First-principles data

[rev-vdW-DF2] the reaction Mo(CH2CHCH)* → Mo* + CH2CHCH* on Mo(110): TS Mo···C distance (bond cleavage) = 3.46 Å, imaginary frequency of the transition state (magnitude, rigid slab) = 60 1/cm, transition-state net Bader charge of the adsorbate = -1.12 e, E_ZPE(TS) − E_ZPE(IS) = 0.01 eV